Simulation summary

Crystal; Symmetry; Theory; Average isotopically pure lattice thermal conductivity at 300 K (BTE, HSE06) [W/(m·K)]
Ho₂SiI₂; R-3m; HSE06+D3; 6.01